Simulation summary

PBEsol, quasi-harmonic to first order predicts that LaNi5P3 (Cmcm, #63) has an average linear thermal expansion coefficient from 300 to 1000 K calculated with PBEsol of 11.4 ×10⁻⁶ K⁻¹, a mean linear thermal expansivity at 300 K calculated with the PBEsol functional of 10.5 ×10⁻⁶ K⁻¹, an average Grüneisen parameter at 300 K (PBEsol) of 1.93 and a (∂P/∂T)_V at 300 K from PBEsol of 5.52 MPa/K.
PBEsol, quasi-harmonic to first order predicts that YPdGe (Imm2) has an average linear thermal expansion coefficient from 300 to 1000 K calculated with PBEsol of 12.1 ×10⁻⁶ K⁻¹, a mean linear thermal expansivity at 300 K calculated with the PBEsol functional of 11.7 ×10⁻⁶ K⁻¹, an average Grüneisen parameter at 300 K (PBEsol) of 1.87 and a (∂P/∂T)_V at 300 K from PBEsol of 3.96 MPa/K.